Crystal & Method & Remark & Result \\
\hline
amorphous C$_{56}$B$_{35}$H$_{9}$ (2.450 g/cc) & r²SCAN+rVV10 & a learned potential made the glass & mean Born charge (B) 1.27 e; mean Born charge (C) -0.79 e; mean Born charge (H) -0.03 e \\
amorphous In$_{2}$O$_{3}$–ZnO (83.5 mol% In$_{2}$O$_{3}$, 16.5 mol% ZnO) & r²SCAN+rVV10 & a learned potential made the glass & mean Born charge (In) 3.25 e; mean Born charge (O) -2.17 e; mean Born charge (Zn) 2.14 e \\